First-principles data

| Compound | Case | Functional | Remark | Result |
|---|---|---|---|---|
| amorphous Al₂O₃ film surface with an areal OH density of 7.2/nm² | reaction O-H* + MoO2Cl2 → O-MoO2Cl* + HCl at a full inhibitor layer of CF3COOH (bound by CF3COOH + OH* → C2O2F3* + H2O; 3.6 per nm²), less one molecule per cell,, in-plane cell area 1.11 nm², pressure of the gas 10 Pa | transition-state theory on HSE06-D3(BJ)//r2SCAN+rVV10 | not checked against measurements; one patch of a glass that a learned potential made; the slab has a lower form; with estimated vibrations | Arrhenius activation energy of the reaction from the adsorbed state at 400 °C 0.82 eV; common logarithm of the forward reaction rate coefficient (per second, from the adsorbed state) at 400 °C 7.1; log10 of the back-reaction rate constant in s⁻¹ at 400 °C 9.9; log10 of the reactive uptake coefficient at 400 °C -2.6 |
| amorphous SiO₂ film surface with an areal OH density of 4.1/nm² | reaction O-H* + HfCp2Cl2 → O-Hf(C5H5)2Cl* + HCl (HfCp2Cl2 = dichlorobis(cyclopentadienyl)hafnium) at a full inhibitor layer of bis(dimethylamino)dimethylsilane (bound by SiMe2(NMe2)2 + H* → SiC4H12N* + C2H7N; 2.1 per nm²), less one molecule per cell,, in-plane cell area 1.45 nm², pressure of the gas 10 Pa | transition-state theory on r2SCAN+rVV10 | not checked against measurements; one patch of a glass that a learned potential made; the reference layer relaxed to a lower form; the slab has a lower form; with estimated vibrations | Arrhenius activation energy of the reaction from the adsorbed state at 250 °C 1.16 eV; log10 of the first-order pre-exponential factor for reaction of the adsorbed species in s⁻¹ at 250 °C 11.7; common logarithm of the forward reaction rate coefficient (per second, from the adsorbed state) at 250 °C 0.6; log10 of the back-reaction rate constant in s⁻¹ at 250 °C 8.0; log10 of the reactive uptake coefficient at 250 °C -9.8 |
| amorphous HfO₂ film surface with an areal OH density of 6.7/nm² | reaction MoCl5 → MoCl4* + Cl* at a full inhibitor layer of acetic acid (bound by AcOH + OH* → C2H3O2* + H2O; 6.7 per nm²), in-plane cell area 1.19 nm², pressure of the gas 10 Pa | transition-state theory on rev-vdW-DF2//r2SCAN+rVV10 | not checked against measurements; from a constrained structure, not a true saddle; one patch of a glass that a learned potential made; with estimated vibrations | Arrhenius activation energy of the reaction from the adsorbed state at 400 °C 5.05 eV; common logarithm of the forward reaction rate coefficient (per second, from the adsorbed state) at 400 °C -24.6; log10 of the reactive uptake coefficient at 400 °C -35.3 |
| bare Ru(0001) | reaction Hf(NMe2)4 → C8H23HfN4* + H* (by C-H scission; Hf(NMe2)4 = tetrakis(dimethylamido)hafnium) at a full inhibitor layer of methanesulfonic acid (bound by MeSO3H → CH3SO3* + ½ H2; 5.7 per nm²), less one molecule per cell,, 1.57 nm² cell, gas at 10 Pa | transition-state theory on r2SCAN+rVV10 | not checked against measurements; the inhibitors move aside, over an unknown barrier; with estimated vibrations | Arrhenius activation energy of the reaction from the adsorbed state at 250 °C 0.76 eV; log10 of the first-order pre-exponential factor for reaction of the adsorbed species in s⁻¹ at 250 °C 13.1; common logarithm of the forward reaction rate coefficient (per second, from the adsorbed state) at 250 °C 5.8; log10 of the reactive uptake coefficient at 250 °C -3.7 |
| amorphous Si3N4 with 4.3 NH2 and 4.3 NH per nm² | reaction Ge2H6 → Ge2H5* + H* (with the H going to the surface's N, opening one of the surface's Si-N bonds), 1.16 nm² cell, gas at 10 Pa | transition-state theory on ωB97M-V//r2SCAN+rVV10 | r2SCAN+rVV10 missed its lab check on sticking probabilities; its edge-sharing tetrahedra may be unusually reactive; one patch of a glass that a learned potential made; the slab has a lower form; with estimated vibrations | Arrhenius activation energy of the reaction from the adsorbed state at 250 °C 1.01 eV; common logarithm of the forward reaction rate coefficient (per second, from the adsorbed state) at 250 °C 3.1; log10 of the back-reaction rate constant in s⁻¹ at 250 °C 8.3; log10 of the forward rate per site in s⁻¹ at 250 °C, ignoring the reverse reaction -4.2 |
| Cl-covered Si₀.₅Ge₀.₅(100)-(2×1) in which both atoms of every dimer carry one Cl each | reaction Cl* + Si2H6 → H* + SiH2(SiH3)Cl, in-plane cell area 1.22 nm², pressure of the gas 10 Pa | transition-state theory on rev-vdW-DF2//r2SCAN+rVV10 | this method missed its lab check on sticking probabilities; a lower path may exist; a lower, reacted state exists; one random arrangement of the alloy | Arrhenius activation energy of the reaction from the adsorbed state at 250 °C 1.31 eV; common logarithm of the forward reaction rate coefficient (per second, from the adsorbed state) at 250 °C -1.5; log10 of the back-reaction rate constant in s⁻¹ at 250 °C 0.6; log10 of the reactive uptake coefficient at 250 °C -15.1 |
| bare Cu(111) | reaction HfCp(NMe2)3 → C11H22HfN3* + H* (by C-H scission; HfCp(NMe2)3 = (cyclopentadienyl)tris(dimethylamido)hafnium) at a full inhibitor layer of methanesulfonic acid (bound by MeSO3H → CH3SO3* + ½ H2; 5.4 per nm²), 1.48 nm² cell, gas at 10 Pa | transition-state theory on rev-vdW-DF2//r2SCAN+rVV10 | not checked against measurements; a spectator ligand has slipped on or left its metal; an unconfirmed saddle; the inhibitors move aside, over an unknown barrier; the reference layer relaxed to a lower form; with estimated vibrations | Arrhenius activation energy of the reaction from the adsorbed state at 250 °C 1.83 eV; common logarithm of the forward reaction rate coefficient (per second, from the adsorbed state) at 250 °C -4.9; log10 of the back-reaction rate constant in s⁻¹ at 250 °C 1.9; log10 of the reactive uptake coefficient at 250 °C -19.0 |
| Ge(100)-(2×1), with one H on each dimer atom | reaction Ge-H* + SiMe3(NMe2) → Ge-SiMe3* + HNMe2 (SiMe3(NMe2) = (dimethylamino)trimethylsilane), 1.28 nm² cell, gas at 10 Pa | transition-state theory on r2SCAN+rVV10 | this method missed its lab check on sticking probabilities | Arrhenius activation energy of the reaction from the adsorbed state at 250 °C 0.99 eV; log10 of the first-order pre-exponential factor for reaction of the adsorbed species in s⁻¹ at 250 °C 11.0; common logarithm of the forward reaction rate coefficient (per second, from the adsorbed state) at 250 °C 1.4; log10 of the back-reaction rate constant in s⁻¹ at 250 °C 2.2; log10 of the reactive uptake coefficient at 250 °C -11.9 |
| model native oxide of Mo: a-MoO₃, 4.1 OH nm⁻² | reaction O-H* + MoO2Cl2 → O-MoO2Cl* + HCl at a full inhibitor layer of (dimethylamino)trimethylsilane (bound by SiMe3(NMe2) + H* → SiC3H9* + C2H7N; 2.7 per nm²), in-plane cell area 1.46 nm², pressure of the gas 10 Pa | transition-state theory on HSE06-D3(BJ)//r2SCAN+rVV10 | not checked against measurements; a surface atom is drawn up, over an unknown barrier; from a constrained structure, not a true saddle; one patch of a glass that a learned potential made; the products lie above the transition state; with estimated vibrations | Arrhenius activation energy of the reaction from the adsorbed state at 400 °C 0.32 eV; common logarithm of the forward reaction rate coefficient (per second, from the adsorbed state) at 400 °C 10.8; log10 of the reactive uptake coefficient at 400 °C -4.1 |
| bare W(110) | reaction [C2H3O2]* + Mo(C6H6)2 → [C2H3O2]Mo(C6H6)* + C6H6 at a full inhibitor layer of acetic acid (bound by AcOH → C2H3O2* + ½ H2; 7.4 per nm²), 1.48 nm² cell, gas at 10 Pa | transition-state theory on r2SCAN+rVV10 | not checked against measurements; a lower path may exist; from a constrained structure, not a true saddle; with estimated vibrations | Arrhenius activation energy of the reaction from the adsorbed state at 250 °C 2.29 eV; log10 of the first-order pre-exponential factor for reaction of the adsorbed species in s⁻¹ at 250 °C 11.9; common logarithm of the forward reaction rate coefficient (per second, from the adsorbed state) at 250 °C -10.1; log10 of the back-reaction rate constant in s⁻¹ at 250 °C 0.6 |
| bare Mo(110) | reaction MoO2Cl2 → MoO2Cl2* (between the inhibitors) at a full inhibitor layer of butanal (bound by butanal → C4H7O* + ½ H2; 5.9 per nm²), 1.54 nm² cell, gas at 10 Pa | transition-state theory on r2SCAN+rVV10 | not checked against measurements; from a constrained structure, not a true saddle; the adsorbed precursor is ionized, so this holds only at about one per cell; the top may be a constrained point on the way into the layer; with estimated vibrations | Arrhenius activation energy of the reaction from the adsorbed state at 400 °C 1.23 eV; log10 of the first-order pre-exponential factor for reaction of the adsorbed species in s⁻¹ at 400 °C 11.8; common logarithm of the forward reaction rate coefficient (per second, from the adsorbed state) at 400 °C 2.6 |
| amorphous TiO₂ film surface with an areal OH density of 4.1/nm² | reaction O-H* + TiCl4 → O-TiCl3* + HCl at a full inhibitor layer of bis(dimethylamino)dimethylsilane (bound by SiMe2(NMe2)2 + H* → SiC4H12N* + C2H7N; 2.0 per nm²), in-plane cell area 1.46 nm², pressure of the gas 10 Pa | transition-state theory on optB88-vdW//r2SCAN+rVV10 | not checked against measurements; from a constrained structure, not a true saddle; one patch of a glass that a learned potential made; the products lie above the transition state; with estimated vibrations | Arrhenius activation energy of the reaction from the adsorbed state at 250 °C 0.25 eV; common logarithm of the forward reaction rate coefficient (per second, from the adsorbed state) at 250 °C 9.3; log10 of the reactive uptake coefficient at 250 °C -4.1 |
| hydroxylated (1̄11) surface of monoclinic ZrO₂, with 4.5 bridging OH groups per nm² | reaction MoCl5 → MoCl4* + Cl* at a full inhibitor layer of bis(dimethylamino)dimethylsilane (bound by SiMe2(NMe2)2 + H* → SiC4H12N* + C2H7N; 2.3 per nm²), less one molecule per cell,, in-plane cell area 1.33 nm², pressure of the gas 10 Pa | transition-state theory on HSE06-D3(BJ)//r2SCAN+rVV10 | not checked against measurements; from a constrained structure, not a true saddle; with estimated vibrations | Arrhenius activation energy of the reaction from the adsorbed state at 400 °C 0.98 eV; common logarithm of the forward reaction rate coefficient (per second, from the adsorbed state) at 400 °C 6.3; log10 of the forward rate per site in s⁻¹ at 400 °C, ignoring the reverse reaction 4.1 |
| clean TiN(100) | reaction Ru(EtCp)2 → C14H17Ru* + H* (by C-H scission, on the surface's metal atoms; Ru(EtCp)2 = bis(ethylcyclopentadienyl)ruthenium) at a full inhibitor layer of trimethoxy(propyl)silane (bound by Si(nPr)(OMe)3 → SiC5H13O2* + CH3O*; 1.7 per nm²), less one molecule per cell,, in-plane cell area 1.78 nm², pressure of the gas 10 Pa | transition-state theory on optB88-vdW//r2SCAN+rVV10 | not checked against measurements; a higher saddle may lie on the way; from a constrained structure, not a true saddle; its electronic state is in doubt; other bonds change too; with estimated vibrations | Arrhenius activation energy of the reaction from the adsorbed state at 250 °C 1.09 eV; common logarithm of the forward reaction rate coefficient (per second, from the adsorbed state) at 250 °C 3.0; log10 of the back-reaction rate constant in s⁻¹ at 250 °C 12.9; log10 of the reactive uptake coefficient at 250 °C -5.3 |
| Si(100)-(2×1):Cl with one Cl per dimer atom | reaction Cl* + PH3 → PH2* + HCl, in-plane cell area 1.18 nm², pressure of the gas 10 Pa | transition-state theory on r2SCAN+rVV10 | this method missed its lab check on sticking probabilities | Arrhenius activation energy of the reaction from the adsorbed state at 250 °C 0.86 eV; log10 of the first-order pre-exponential factor for reaction of the adsorbed species in s⁻¹ at 250 °C 10.0; common logarithm of the forward reaction rate coefficient (per second, from the adsorbed state) at 250 °C 1.7; log10 of the back-reaction rate constant in s⁻¹ at 250 °C 12.0; log10 of the reactive uptake coefficient at 250 °C -11.3 |
| amorphous Ta₂O₅ film surface with an areal OH density of 4.7/nm² | reaction O-[C4H12NSi]* + Ru(EtCp)2 → O-Ru(EtCp)* + [C4H12NSi]EtCp (Ru(EtCp)2 = bis(ethylcyclopentadienyl)ruthenium) at a full inhibitor layer of bis(dimethylamino)dimethylsilane (bound by SiMe2(NMe2)2 + H* → SiC4H12N* + C2H7N; 3.1 per nm²), in-plane cell area 1.27 nm², pressure of the gas 10 Pa | transition-state theory on rev-vdW-DF2//r2SCAN+rVV10 | not checked against measurements; from a constrained structure, not a true saddle; one patch of a glass that a learned potential made; the slab has a lower form; with estimated vibrations | Arrhenius activation energy of the reaction from the adsorbed state at 250 °C 5.82 eV; common logarithm of the forward reaction rate coefficient (per second, from the adsorbed state) at 250 °C -44.0; log10 of the reactive uptake coefficient at 250 °C -58.1 |